trigonal GaSiO$_{3}$ [P$\bar{3}$1m]
functional: LDA
electron effective mass m*: 0.37 m_0